Computed values

α-cristobalite SiO2(101) with 4.9 single silanols per nm², reaction O-H* + SiMe3(NEt2) → O-SiMe2(NEt2)* + CH4 (first ligand exchange), 1.63 nm² cell | RPBE//r2SCAN+rVV10 (remark: r2SCAN+rVV10 missed its lab check on barriers) | activation barrier (from the adsorbed state): 2.11 eV | transition-state energy (relative to the separated reactants): 2.32 eV | reverse barrier (from the adsorbed products): 3.03 eV | overall barrier (largest rise from any state to a later one, desorption included): 2.32 eV